Computed values

When the initial uptake of tricarbonyl(trimethylenemethane)ruthenium after the inhibitor (dimethylamino)trimethylsilane (100 Pa; a full layer wherever it stays) on Si0.5Ge0.5(100)-(2×1), with one H on each dimer atom versus amorphous SiO2 with 4.1 OH per nm² (precursor at 10 Pa) is calculated with transition-state theory on r2SCAN+rVV10 (no better than guessing on published processes) (remark: this method missed its lab check on sticking probabilities; first steps on ideal surfaces, not a film's selectivity; one patch of a glass that a learned potential made; the limits are for a further step that takes 1 s or no time; the reference surface relaxed to a lower form; the slab has a lower form; this approach missed its lab check on selectivity; uptake on H-terminated SiGe is rough; uptake on SiO2 is rough), the lower limit of log10 of the uptake rate on H-terminated SiGe over that on SiO2 (150 °C) is 16.2, the lower limit of log10 of the uptake rate on H-terminated SiGe over that on SiO2 (250 °C) is 13.3, the upper limit of log10 of the uptake rate on H-terminated SiGe over that on SiO2 (150 °C) is 19.8 and the upper limit of log10 of the uptake rate on H-terminated SiGe over that on SiO2 (250 °C) is 18.2.